Calculated properties

We ran HSE06 on garnet-type Sr3Y2Ge3O12 and found that its calculated least direct gap is 5.06 eV, its calculated band gap with spin-orbit coupling is 5.06 eV, its density is 5.01 g/cm³ and its energy above competing phases is -38 meV/atom.
When Ti3Re (No. 71) is calculated with r2SCAN, the spin polarisation of the current, negative for the minority spin is 0.00 %, the lowest plasma frequency of any direction is 3.32 eV, the highest plasma frequency of any direction is 4.64 eV, the resistivity times mean free path is 11.5 10⁻¹⁶ Ω m², the resistivity times mean free path, along the best axis is 7.6 10⁻¹⁶ Ω m² and the resistivity times mean free path, along the worst axis is 16.4 10⁻¹⁶ Ω m².